According to r²SCAN, the (110) V₃Mn surface (Fm3̄m) (4.1 Å thick layer) has a density of states within about 0.2 eV of the Fermi level of 1.209 states/eV per atom.
At the r²SCAN level, Fe3AlSi2 (P4/mmm) shows a density of states within about 0.2 eV of the Fermi level of 0.547 states/eV per atom.
According to r²SCAN, the (111) Ti₃Ga surface (Pm3̄m) (9.2 Å thick layer) has a density of states within about 0.2 eV of the Fermi level of 1.315 states/eV per atom.
At the r²SCAN level, the (010) HfPt₃Pd₄ surface (Immm) (8.0 Å thick layer) shows a density of states within about 0.2 eV of the Fermi level of 0.848 states/eV per atom.
According to BEEF-vdW, a slab cut parallel to the (100) plane of HfAu₄Ga (thickness ≈ 7 Å, indexed as {110} in the underlying tetragonal cell, Ag substituted for the outermost Au) has a density of states within about 0.2 eV of the Fermi level of 0.545 states/eV per atom.
According to r²SCAN, a slab cut parallel to the (101̄0) plane of ZrAuIn (approximately 12 Å thick, indexed in the ordered unit cell, with Cu on the outermost Au sites) has a density of states within about 0.2 eV of the Fermi level of 0.412 states/eV per atom, a spin polarisation near the Fermi level of 0.99 % and a largest spin moment on one atom of 0.563 μB.
At the r2SCAN+rVV10 level, the (100) WFe₂Ni surface (I4̄m2) (7.2 Å thick layer) shows a density of states within about 0.2 eV of the Fermi level of 0.799 states/eV per atom, a spin polarisation near the Fermi level of -45.56 % and a largest spin moment on one atom of 3.077 μB.
At the BEEF-vdW level, the (100) Fe₂PtNi surface (I4/mmm) (3.6 Å thick layer) shows a density of states within about 0.2 eV of the Fermi level of 1.042 states/eV per atom, a spin polarisation near the Fermi level of -65.94 % and a largest spin moment on one atom of 3.047 μB.
According to r²SCAN, the (001) SiSn surface (I2₁3) (hydrogen-terminated film, 14.3 Å thick) has a density of states within about 0.2 eV of the Fermi level of 0.156 states/eV per atom and a surface energy relative to the bulk and H2 molecules of 0.006 J/m².
According to HISS+SOC, a (11-20) film of CsPtF6 (about 8 Å thick (on the ordered crystal's own axes)) has a density of states within about 0.2 eV of the Fermi level of 0.702 states/eV per atom.
According to r²SCAN, MgLa₂ (P4/mmm) has a density of states within about 0.2 eV of the Fermi level of 1.199 states/eV per atom.
According to r2SCAN+D3(BJ)-ATM, the (100) Ca₂Mg₅Y surface (I4/mmm) (13.3 Å thick layer) (remark: doubtful) has a density of states within about 0.2 eV of the Fermi level of 0.660 states/eV per atom.
At the WC level, the (0001) Nb₃W₄ surface (R3̄m) (12.9 Å thick layer) shows a density of states within about 0.2 eV of the Fermi level of 0.725 states/eV per atom.
At the r²SCAN level, a (110) film of LaCu2 (about 13 Å thick, with Au for the outermost Cu) shows a density of states within about 0.2 eV of the Fermi level of 0.673 states/eV per atom.
At the GGA-PBEsol level, the (010) HfTiBi surface (Pnma) (7.6 Å thick layer) shows a density of states within about 0.2 eV of the Fermi level of 1.254 states/eV per atom.
At the optB88-vdW level, the (001) TaSn surface (P2₁3) (13.5 Å thick layer) shows a density of states within about 0.2 eV of the Fermi level of 0.520 states/eV per atom.
At the DFT-LDA level, a sheet of YCuMnTe3 (Cmcm) (2 layers) shows a density of states within about 0.2 eV of the Fermi level of 0.178 states/eV per atom, a spin polarisation near the Fermi level of 25.15 % and a largest spin moment on one atom of 4.465 μB.
According to GGA-PBEsol, the (110) MoRh surface (P4/mmm) (9.6 Å thick layer) has a density of states within about 0.2 eV of the Fermi level of 1.010 states/eV per atom.
At the r²SCAN level, the (100) surface of LaRuGe3 (I4mm) (8.8 Å film) shows a density of states within about 0.2 eV of the Fermi level of 0.465 states/eV per atom.
According to r2SCAN+D4, the (110) AgCuAl₃ surface (I4mm) (7.9 Å thick layer) has a density of states within about 0.2 eV of the Fermi level of 0.419 states/eV per atom.
According to GGA-PBEsol, the (110) MgY₂Sc surface (P4/mmm) (5.0 Å thick layer) has a density of states within about 0.2 eV of the Fermi level of 2.161 states/eV per atom.
According to GGA-PBEsol, the (100) YbAu₂Si₂ surface (I4/mmm) (10.6 Å thick layer) (remark: doubtful) has a density of states within about 0.2 eV of the Fermi level of 1.592 states/eV per atom.
At the GGA-PBEsol level, the (101̄1) Zr₆Fe₇ surface (R3̄m) (12.7 Å thick layer) shows a density of states within about 0.2 eV of the Fermi level of 1.187 states/eV per atom, a spin polarisation near the Fermi level of -12.16 % and a largest spin moment on one atom of 2.109 μB.
According to HSE, the (110) HfTi₃Cu₂ surface (P4mm) (8.4 Å thick layer) has a density of states within about 0.2 eV of the Fermi level of 0.837 states/eV per atom.
According to r²SCAN, a slab cut parallel to the (100) plane of CaAuGa (film thickness ~8 Å, plane indexed on the ordered lattice) has a density of states within about 0.2 eV of the Fermi level of 0.587 states/eV per atom.
According to DFT-LDA, the (100) V₅GaAl₂ surface (I4/mmm) (7.3 Å thick layer) has a density of states within about 0.2 eV of the Fermi level of 0.939 states/eV per atom.
According to HSE12s, the (001) TiCoAl surface (Cmcm) (4.0 Å thick layer) has a density of states within about 0.2 eV of the Fermi level of 0.839 states/eV per atom.
According to WC, a slab cut parallel to the (001) plane of Fe₄Zn₃ (approximately 10 Å thick, {100} in cubic notation, with mercury replacing the outermost zinc) has a density of states within about 0.2 eV of the Fermi level of 0.954 states/eV per atom, a spin polarisation near the Fermi level of -20.92 % and a largest spin moment on one atom of 2.306 μB.
At the HISS level, the (100) surface of YIr2P2 (P4/nmm) (4.1 Å film) shows a density of states within about 0.2 eV of the Fermi level of 0.439 states/eV per atom.
At the GGA-PBEsol level, a slab cut parallel to the (100) plane of Fe₂RhAu (thickness ≈ 8 Å, indexed as {110} in the underlying tetragonal cell, Ni substituted for the outermost Au) shows a density of states within about 0.2 eV of the Fermi level of 1.158 states/eV per atom, a spin polarisation near the Fermi level of -52.32 % and a largest spin moment on one atom of 3.038 μB.
According to GGA-PBEsol, the (101) Ag₂In surface (I4₁/amd) (8.2 Å thick layer) (remark: doubtful) has a density of states within about 0.2 eV of the Fermi level of 0.386 states/eV per atom.
At the LDA (VWN) level, MoRh₃Zn₂ (P4/mmm) shows a density of states within about 0.2 eV of the Fermi level of 0.628 states/eV per atom.